Computed values

HSE06 on r²SCAN geometries predicts that an O atom (bonded to 2 In and 2 Zn; 2.66 Å from the defect) at interstitial H (charge +1; as a hydroxyl; nearest metals Zn at 2.3 Å, In at 2.5 Å, Zn at 2.7 Å, Zn at 2.7 Å and Zn at 2.8 Å) in amorphous In-Zn oxide (In:Zn = 1:3) (remark: such values missed their lab check; a learned potential made the glass; includes a lasting rearrangement of the glass) has a ¹⁷O quadrupole coupling constant (C_Q) of 1.89 MHz.
ωB97M-V//ωB97X-D3(BJ) predicts that the gas-phase reaction HfCp2Cl2 + HOSiH2OSiH2OH → Hf(OSiH2OSiH2OH)Cp2Cl + HCl (path: proton relay through the neighboring OH; second reactant: a molecular model of a pair of neighbouring silanols; surface modeled: silica) (remark: not checked against measurements; the direct proton transfer may be lower) has an activation enthalpy ΔH‡ at 298 K for the singlet pathway from isolated reactants of 11.0 kJ mol⁻¹.
HSE06 ΔSCF on r²SCAN geometries gives silicon-site aluminum in hafnon (HfSiO4) (charge -1, atom: Si with 4 O at 1.62 to 1.63 Å, 3.6 Å from the defect) (remark: such values missed their lab check; the frozen core may make Si's shifts 10 to 20% too large) a Si 2p core-electron binding energy shift (ΔCEBE) relative to the pristine lattice of -0.27 eV.
RPBE//rev-vdW-DF2 gives the reaction 1/2 Ni2Si(s) + SiH2I2(g) → NiSi(s) + 1/2 SiI4(g) + H2(g) (remark: not checked against measurements) an electronic reaction energy ΔEr of -0.09 eV, a Gibbs reaction energy at 200 °C, all gases at 1 bar each of -0.26 eV, a Gibbs reaction energy at 300 °C, all gases at 1 bar each of -0.29 eV and a Gibbs reaction energy at 400 °C, all gases at 1 bar each of -0.32 eV.
r²SCAN + T-matrix predicts that iron in an interstitial position in beta-Ga2O3 (charge +1, 3 unpaired electrons) (remark: not checked against measurements; the defect's scattering is probably a little low; a weak resonance can come from the cell's size; leaves out scattering by the defect's spin or reorientation; rough, as an atom is too loosely held to be harmonic) has a frequency of resonant phonon scattering of 1.2 THz.
r2SCAN gives an In atom (neighbours O at 2.04, 2.11, 2.15, 2.15 and 2.17 Å; nearest metal Zn at 3.12 Å; 2.61 Å from the defect) at an O vacancy (charge +1; the missing O was bonded to 3 In and 1 Ga; nearest metals In at 2.4 Å, In at 2.4 Å, In at 2.6 Å, Ga at 2.9 Å and Zn at 3.1 Å) in amorphous In-Ga-Zn oxide (In:Ga:Zn = 1:2:1) (remark: a learned potential made the glass; it may ionize in a larger cell; this form is never the stable one in HSE06) a local s spin magnetization inside the PAW sphere of 0.004 electrons, a np↑ − np↓ within the atomic PAW sphere of -0.001 electrons and a net spin of d character in the atom's projector augmented-wave sphere of 0.000 electrons.
r2SCAN predicts that an O atom (bonded to 2 In and 2 Zn; 2.89 Å from the defect) at an O vacancy (charge 0; the missing O was bonded to 1 In and 3 Zn; nearest metals Zn at 1.4 Å, Zn at 1.8 Å, Zn at 1.9 Å, In at 2.3 Å and Zn at 3.0 Å) in amorphous In-Zn oxide (In:Zn = 1:1) (remark: such values missed their lab check; a learned potential made the glass) has a ¹⁷O quadrupole coupling constant (C_Q) of -2.25 MHz and an EFG tensor asymmetry of 0.69.
r²SCAN-D4//ωB97X-D3(BJ) gives gaseous GaH3(SMe2) (name: (dimethyl sulfide)trihydridogallium) (remark: not checked against measurements; the ion is at best metastable) a vertical detachment energy of the anion (weakly bound fragments) of 1.33 eV.
r2SCAN gives interstitial O at the coincidence interface of C54 TiSi2(001) with bcc Ta(110) (one solute atom per 1.18 nm², matched at 6:15 surface cells, rotated by 10.7°, Ta strained by 1.6% and 0.2%, with a the shortest axis and c the longest) (remark: not checked against measurements; an idealized interface, with no sites tried inside the Ta) a segregation energy at the most stable site, relative to an interstitial site in bulk TiSi2 (negative = favourable) of -2.82 eV.
LDA gives wurtzite GaN with Zn on 4.17% of the cation sites and Nb on 2.08% of the cation sites (stress-free, one quasi-random Ga45Zn2NbN48 cell, single domain) (remark: not checked against measurements) a piezoelectric stress constant e33 of 0.85 C m⁻², a piezoelectric stress constant e31 of -0.46 C m⁻², a piezoelectric stress constant e15 of -0.31 C m⁻² and an e31,f of -0.69 C m⁻².
r2SCAN gives bulk ZnO (P63mc) in which lanthanum occupies 6.25% of the zinc positions (impurity density 2.6×10²¹ cm⁻³) (periodic array of neutral dopants, at the undoped r2SCAN lattice, no spin-orbit coupling) (remark: the same calculation in HSE06 missed its lab check) a calculated ΔEg (undoped host, same electron density, jellium background) of -0.057 eV, an optical band gap widening (undoped host, same electron concentration, jellium background) of 1.958 eV, a m*e,opt of the undoped host at matched carrier density with jellium compensation of 0.583 m₀ and an unscreened plasma energy ħω_p of the undoped host at the same electron density in jellium of 2.50 eV.
PBEsol (partly with r²SCAN force constants) + T-matrix and Boltzmann transport gives a lithium substitutional in Ge-I (charge -3, Li relaxed off the site, like an interstitial beside a vacancy, no free-carrier scattering, 1e20 defects/cm³) (remark: the same calculation in r2SCAN missed its lab check on dopants that give free carriers; rough, as its electronic state depends on the k-points; the host's gap nearly or wholly closes in this functional; rough, as a distortion around the defect is nearly unstable; the force constants are rough; sensitive to a small gap between the defect's levels) a κL (300 K, defect mass perturbation only) of 43.4 W/(m·K) and a LTC at 300 K with the defect modelled solely by changes in interatomic force constants of 17.8 W/(m·K).
r2SCAN gives charge-compensated Sr-doped tetragonal HfO2 (P42/nmc) with Sr on 3.12% of cation sites and vacancies on 1.56% of O sites (clamped to the polar phase's (111) plane at -3% biaxial strain, in its own lowest orientation, one quasi-random Hf31SrO63 cell) (remark: not checked against measurements; the tetragonal cell is distorted, and is tetragonal only on average) a shortest axis of the pseudocubic unit cell of 5.103 Å, a median of the three pseudocubic lattice parameters of 5.110 Å and a longest edge of the pseudocubic cell of 5.240 Å.
LC-ωPBE-D3(BJ)/SMD//B3LYP-D4 gives the aqueous cleavage of the Sn-O bond of Sn(OH)3-OSn(OH)2CH3 (a cluster model of a tin-oxo resist) by HF2⁻ (3 further explicit waters, etchant at 1 mol/L, a path on which the metal first binds the new group) (remark: this method missed its lab check; the change with temperature is unreliable; another path, with a much lower barrier, may be taken instead; the metal has fewer neighbors than in many solids, so may react far more easily than its film; the metal may hold too few waters; ωB97M-V's barriers on metals are below measured ones; forms with a further bridge, which can be much lower, were left out) a log10 of the pseudo-first-order Eyring rate constant per bond in s⁻¹ at 80 °C and 1 mol/L etchant of 7.1.
ωB97M-V/C-PCM//B3LYP-D4 predicts that water-induced Sn–O bond scission in aqueous Sn(OH)3-OSn(OH)3 (a molecular model of SnO2) (2 further explicit waters, in pure water, hydrolysis) (remark: this method missed its lab check; rough, as its top isn't a saddle; the metal has fewer neighbors than in many solids, so may react far more easily than its film; the metal may hold too few waters; ωB97M-V's barriers on metals are below measured ones; forms with a further bridge, which can be much lower, were left out) has a ΔG‡ at 25 °C (maximum rise in G from the reactants or any prior minimum) of 48.0 kJ mol⁻¹ and a log10 of the Eyring rate constant per bond (s⁻¹) in pure water at 25 °C of 4.4.
a collision-limit estimate on ωB97M-V//PBE0-D3(BJ) predicts that the gas-phase reaction In(OEt) → In + OEt (remark: not checked against measurements; spin-orbit coupling is treated only roughly) has a log10 k∞ (s⁻¹), upper bound, 200 °C of -19.5, a log10 k∞ (s⁻¹), upper bound, 300 °C of -13.2 and a log10 k∞ (s⁻¹), upper bound, 400 °C of -8.7.
rev-vdW-DF2 predicts that the band of the antisymmetric B-Cl stretch of Cl bonded to B (one mode per cell) at the reacting site after the step BCl3(g) → BCl2* + Cl* (at the two atoms of one dimer (bare Si and bare Si)) on otherwise H-covered Si(001)-2×1 (2.4 nm² cell) (remark: the product may have lower forms) has a harmonic frequency ω of 868 1/cm.
r²SCAN+rVV10 gives polar orthorhombic HfO2 (space group 29) with cation-site Sm at 6.25% and compensating O vacancies on 1.56% of the O sublattice (stress-free, one quasi-random Hf30Sm2O63 cell, lowest unconstrained path found for polarization reversal in 32 formula units) (remark: 4f levels left out) a volume per cation site at the transition state of 33.28 Å3 and a calculated band-gap energy (at the transition state) of 3.96 eV.
HSE06 on r²SCAN geometries gives an O atom (bonded to 3 In at 2.08 to 2.17 Å) (the higher in coupling of 2 such) in a-InGaZnO (In:Ga:Zn = 10:1:1) (defect-free, quenched sample 4) (remark: such values missed their lab check; a learned potential made the glass) a ¹⁷O quadrupole coupling constant (C_Q) of 5.48 MHz.
r²SCAN+rVV10 predicts that Li-Sc co-doped wurtzite ZnO with 16.7% Li and 16.7% Sc on the cation sites (stress-free, one quasi-random Zn32Li8Sc8O48 cell) has a cell volume divided by the number of cation sites of 23.33 Å3, a c/a ratio of 1.499 and a mean internal coordinate u of 0.4047.
r²SCAN+rVV10 gives a freestanding Hf0.5Zr0.5O2 membrane with (001) faces and 6 cation layers, derived from the tetragonal P42/nmc polymorph (indexed on a 3.6 × 3.6 × 5.2 Å cell, Hf and Zr in alternate planes, with 4 H2O taken up on each face per 26 Å² cell) (remark: not checked against measurements; the film left that phase as it relaxed, and what it became depends on the search) a ⟨dM–O⟩ for surface μ_2-O of 2.02 Å, an average Bader charge of 2-fold coordinated surface O of -1.27 e, a ⟨dM–O⟩ for surface μ_3-O of 2.13 Å, an average Bader charge of 3-fold coordinated surface O of -1.34 e, an avg. M–OH bond length (surface OH, bound to 2 cations) of 2.18 Å and a mean net Bader charge of OH bridging 2 cations at the surface of -0.70 e.
r²SCAN+rVV10 gives a 5-atom Au cluster on Al(111) (lowest form found, unreacted with the surface) (remark: this method missed its lab check; a larger cell may hold a lower, longer shape) an energy gain per atom on clustering of isolated adatoms (positive if clustering is favorable) of 0.17 eV, an energy to remove one atom from the cluster as an isolated adatom of 0.26 eV, a formation energy per atom relative to the bulk metal of -0.05 eV, a cohesive energy per atom of the adsorbed cluster, including its bonding to the surface, vs. free atoms (positive = bound) of 3.87 eV and a binding energy relative to separate adsorbed clusters of 3 and 2 atoms (positive if bound) of 0.26 eV.
r2SCAN predicts that an O atom (bonded to 1 In, 1 Ga and 2 Zn at 1.80 to 2.22 Å) in a-InGaZnO (In:Ga:Zn = 5:1:3) (defect-free, quenched sample 2) (remark: such values missed their lab check; a learned potential made the glass) has a ¹⁷O quadrupole coupling constant (C_Q) of -2.49 MHz and an EFG tensor asymmetry of 0.57.
DD-RSH-CAM predicts that Mg on Ga's site in zinc-blende GaSb (F-43m) (remark: this method missed its lab check) has an upper limit of the stable charge-state range of 0.00 e and a lowest stable charge state of -1 e.
optB88-vdW//r²SCAN+rVV10 predicts that the reaction Ru(tmm)(CO)3 → Ru(tmm)(CO)2* + CO (Ru(tmm)(CO)3 = tricarbonyl(trimethylenemethane)ruthenium) on 4H-SiC(0001) surface with one OH group bonded to each topmost Si (0.98 nm² cell) (remark: not checked against measurements; on the hexagonally stacked one of this polytype's two terraces) has a ΔEr for non-interacting reactants going to non-interacting products of 0.99 eV.
PBEsol on r²SCAN geometries gives the model's 3 Ti atoms bonded to three N, one Hf and one O in the electrode in a stack of orthorhombic Hf0.5Zr0.5O2 between TiN(111) electrodes (remark: atoms' shifts narrowly missed their lab check; one small model of the interface; the stack's own moments are left out) an average initial-state Ti 2p chemical shift from the mean binding energy in the electrode interior of -0.52 eV, a lowest titanium 2p core-level binding-energy shift (initial state) from the average over the interior of the electrode of -0.70 eV and a highest Ti 2p binding energy shift in the initial-state approximation, relative to the average binding energy in the electrode interior of -0.38 eV.
B2GP-PLYP-D3(BJ)//ωB97X-D3(BJ) gives the gas-phase dissociative electron attachment e⁻ + GeCl(NMe2) → Ge(NMe2)⁻ + Cl (remark: not checked against measurements; a ground state's spin is unsure) an Eth (thermochemical, 0 K) of 3.92 eV.
r²SCAN on r²SCAN+rVV10 geometries predicts that a freestanding HfO2 membrane with (101) faces and 8 cation layers, derived from the tetragonal P42/nmc polymorph (indexed on a 3.6 × 3.6 × 5.2 Å cell, in-plane lattice relaxed, with areas as cut, bare) (remark: not checked against measurements; the film left that phase as it relaxed, and what it became depends on the search) has a surface excess energy per unit area relative to the parent crystal, averaged over both sides of 0.745 J/m², an E_rel (reference: bulk monoclinic P21/c) of 277.5 meV per cation and a magnitude of the vacuum potential step across the slab of 0.00 eV.
rev-vdW-DF2//r²SCAN+rVV10 predicts that the reaction Hf(NEtMe)4 → C12H31HfN4* + H* (by C-H scission, with the H going to the surface's N; Hf(NEtMe)4 = tetrakis(ethylmethylamido)hafnium) on pristine TiN(100) (1.16 nm² cell) (remark: not checked against measurements) has an E(adsorbed products) − E(separated reactants) of -1.19 eV.
r2SCAN gives Si on Ti's site in amorphous Ti35Al15N50 (mean over sites) (remark: not checked against measurements; a learned potential made the glass; some hops don't start from their lowest state; sites were chosen for an easy hop of the host's atom) a solute–vacancy binding energy for an adjacent Ti vacancy (positive = attraction) of 0.54 eV, a ΔE‡ for the hop into a neighboring Ti vacancy of 1.16 eV and a ΔEa vs Ti self-diffusion, vacancy hop (barrier difference − binding) of -0.01 eV.
LAK on r²SCAN geometries gives an In atom (bonded to 6 O; 3.99 Å from the defect) at an O vacancy (charge 0; the missing O was bonded to 3 In and 1 Zn; nearest metals In at 1.2 Å, Zn at 2.1 Å, In at 2.3 Å, In at 3.1 Å and In at 3.2 Å) in amorphous In-Zn mixed oxide with a molar In-to-Zn ratio of 1:2 (remark: such values missed their lab check, which had only other elements; a learned potential made the glass; the structure isn't a minimum in HSE06) a ¹¹⁵In quadrupole coupling C_Q (eQV_zz/h) of -188 MHz.
rev-vdW-DF2//r²SCAN+rVV10 predicts that the reaction [C5H4N]* + Mo(cht)(CO)3 → [C5H4N]Mo(cht)(CO)2* + CO (Mo(cht)(CO)3 = tricarbonyl(cycloheptatriene)molybdenum) at a full inhibitor layer of pyridine (bound by pyridine → C5H4N* + ½ H2; 4.6 per nm²) on Mo(110) (clean surface) (1.54 nm² cell) (remark: not checked against measurements; a higher saddle may lie on the way; from a constrained structure, not a true saddle) has an energy of the transition state with respect to the separated reactants of 3.96 eV and an activation energy Ea referenced to the adsorbed state of 4.50 eV.